Simulation summary

zinc-blende HgTe, (110) surface plane, 11.7 Å film
functional: HSE06
electron affinity: 4.4 eV
experiment: HgTe (F-43m): electron affinity 5.5 eV

HgZnSSe [R3m], (11-20) surface, 4.1 Å film
functional: PBEsol
electron affinity: 4.0 eV

Li2MgZrO4 (lithium magnesium zirconium oxide) [I-4m2], (100) surface plane, 8.4 Å film
functional: PBEsol
electron affinity: 1.5 eV

Bi5SbTe9, neutral Te vacancy defect (site 7 of 9) in a sheet, 30-atom cell
functional: rev-vdW-DF2
remark: doubtful
electron affinity: 4.5 eV

Cd3SSe2 [I-4m2], (100) surface plane, 8.6 Å film
functional: r²SCAN
electron affinity: 4.2 eV

Bi2Sb2SeTe5 [Pm], two-dimensional structure, 2 layers
functional: HSE06
remark: doubtful
electron affinity: 4.5 eV

6R-PbI2, two-dimensional structure, 3 layers
functional: HSE06@PBE
electron affinity: 3.6 eV

SnO2 (tin oxide) [P3221], (0001) surface plane, 8.5 Å film
functional: HSE06@PBE
electron affinity: 5.6 eV
experiment: SnO2 (P42/mnm): electron affinity 4.8 eV

Hf3Sb2S3 [P-62m], (10-10) surface plane, 6.2 Å film
functional: r²SCAN
electron affinity: 3.5 eV

HgSnN2 (mercury tin nitride) [P3m1], (11-20) surface plane, 7.1 Å film
functional: LDA
electron affinity: 5.6 eV

YSc2In3N6 (yttrium scandium indium nitride) [C2/m], (100) surface plane, 20.9 Å film
functional: r²SCAN
electron affinity: 2.6 eV

Cs2NiF6 [Fm-3m], (110) surface, 6.2 Å film
functional: PBEsol
electron affinity: 5.6 eV

CdHgSeTe [R3m], (11-20) surface, 6.7 Å film
functional: rev-vdW-DF2
electron affinity: 4.4 eV

orthorhombic ZnGeN2 [Pna21], (100) surface, 10.9 Å film
functional: PBEsol
electron affinity: 4.5 eV

PbSnSSe [R3m], (11-20) surface, 8.5 Å film
functional: PBEsol
electron affinity: 3.6 eV

ordered GaTe0.5Se0.5, two-dimensional structure
functional: LDA
remark: doubtful
electron affinity: 3.8 eV